Calculated properties

Q: What does HSE give for WRu3 intermetallic (No. 123)?
A: The θD from elastic constants is 485.8 K.

Task: estimate the GW (G₀W₀@r2SCAN) result for ordered Cs1.5Rb0.5TlInTe2 (No. 6).
Answer: calculated energy gap 1.95 eV

Task: estimate the r²SCAN result for wurtzite ZnS (P63mc) (-1.6% uniaxial strain along [11-20]).
Answer: average lattice thermal conductivity at 300 K 37.75 W/m-K, basal-plane (⊥ c) lattice thermal conductivity at T = 300 K 37.33 W/m-K, phonon thermal conductivity along the c-axis at 300 K 38.60 W/m-K and directionally averaged lattice thermal conductivity at 300 K without isotope scattering 42.15 W/m-K
When ZnS (cubic, F-43m) is measured, the thermal conductivity is 27 W/(m K) (single crystal, undoped). When unstrained ZnS (cubic, F-43m) is measured, the thermal conductivity is 0.27 W/(cm K) (300 K). When unstrained ZnS (wurtzite, P63mc) is measured, the thermal conductivity is 27 W/(m K) (in the basal plane).

Task: estimate the r²SCAN result for MgZn5TeSSe4 (Cm).
Answer: CBM effective mass 0.15 m_e

Q: What does LDA give for copper nickel oxide (CuNiO2) (No. 12)?
A: The density of states within about 0.2 eV of the Fermi energy is 0.364 states/eV per atom, the Fermi velocity averaged over the Fermi surface is 2.349 10⁵ m/s, the spin polarisation near the Fermi level is 51.34 % and the highest spin moment of any atom is 1.003 μB.

Task: estimate the PET-OMAD-S+D3(BJ) (machine-learned potential) result for sodium silver selenide (NaAgSe) (No. 216).
Answer: E_f -0.51 eV/atom

Task: estimate the PET-OMat-S (machine-learned potential) result for Ag2GaAl2 (P2/m).
Answer: lowest zone-center optical phonon frequency (negative if imaginary) -32.23 1/cm

Q: What does GGA-PBEsol give for CsMg4P3 (P4/mmm)?
A: The mean long-wavelength refractive index is 2.605.

Task: estimate the r2SCAN+D3(BJ)+SOC result for lanthanum manganese silicide (LaMnSi) (No. 129).
Answer: net magnetization 0.65 Bohr magnetons per atom
Experiment gives it a saturation moment per atom of 0.08 μB (PbFCl type).

Task: estimate the LDA result for strontium cadmium iodide (Sr2CdI6) (No. 162) (at 1.5 GPa).
Answer: calculated energy gap 2.01 eV

Q: What does RS-DDH give for AgBO2 (silver metaborate) (No. 15)?
A: The calculated energy gap is 4.28 eV.

Task: estimate the PET-MAD-S 1.6+D3(BJ) (machine-learned potential) result for scandium indium telluride (ScInTe3) (No. 11) (remark: without LO-TO splitting).
Answer: highest optical phonon frequency at Γ 248 1/cm

Task: estimate the PET-OMAD-S (machine-learned potential) result for TaWTiRu intermetallic (No. 216) (on the lattice of TaWMoRu) (remark: without LO-TO splitting).
Answer: highest optical phonon frequency at Γ 282 1/cm

Task: estimate the HSE result for iron cobalt germanide (Fe2CoGe) (No. 123) (+0.5% biaxial strain in the (100) plane).
Answer: calculated energy gap 0.00 eV

Task: estimate the PET-OMAD-S (machine-learned potential) result for ordered AgI0.75Cl0.25 (No. 221) (remark: doubtful: the cell and its end members may not have kept one structure).
Answer: mixing enthalpy with respect to Fm-3m AgCl and Fm-3m AgI 16.15 meV atom⁻¹

Task: estimate the PET-OMat-S (machine-learned potential) result for TiHfCSb (No. 186).
Answer: lowest zone-center optical phonon frequency (negative if imaginary) 65.77 1/cm